At the r2SCAN meta-GGA level, the 193Ir Mössbauer parameters of Ir2MoGa (P4/mmm) shows an isomer shift against Ir metal (Ir) of 0.24 mm/s. At the r²SCAN+U shifted to the HSE06 gap level, RbHg2FeF8 (P-1) shows a refractive index at long wavelengths of 1.60, an electronic permittivity of 2.56, a refractive index at 589 nm of 1.62, a birefringence at long wavelengths of 0.096, a birefringence at 589 nm of 0.103 and a Abbe number of 38.